First-principles data

1. N on O's site in amorphous Ga-Zn oxide (Ga:Zn = 2:1), at an O site originally bonded to Ga at 1.81 Å, Ga at 1.88 Å, Zn at 1.99 Å: HSE06 hybrid DFT (remark: a learned potential made the glass; not checked against measurements, and a related check on crystals missed; one site in one model) (−/+) CTL above the VBM 1.98 eV
2. monoclinic hafnium(IV) oxide, point defect Na_Hf, μ_tot(q = 0) = 1 μB, μ_tot(q = -1) = 0 μB, q = -1 in a metastable atomic configuration: HISS (remark: this method missed its lab check) acceptor ionization energy (−/0) 2.07 eV, (−/0) CTL below the CBM 4.50 eV